Computed values

Formula	Case	Theory	Remark	Result
gaseous CH3Si(CH)(CH3)2	-	ωB97M-V//ωB97X-D3(BJ)	not checked against measurements	adiabatic ionization energy (rearranged cation) 5.71 eV
gaseous Si(SiCl3)Cl2	name: dichloro(trichlorosilyl)silicon	r2SCAN-D4//ωB97X-D3(BJ)	-	adiabatic ionization energy 7.64 eV
gaseous Ru(CO)(NH3)	name: ammine(carbonyl)ruthenium	ωB97M-V//ωB97X-D3(BJ)	not checked against measurements; a ground state's spin is unsure	adiabatic ionization energy 6.48 eV
gaseous SnH2Br2	name: dibromodihydridotin	PBE0-D3(BJ)//ωB97X-D3(BJ)	not checked against measurements	adiabatic ionization energy 9.78 eV; vertical electron affinity (VEA) 0.18 eV; adiabatic electron affinity EA_ad 1.61 eV; VDE (anion) 3.00 eV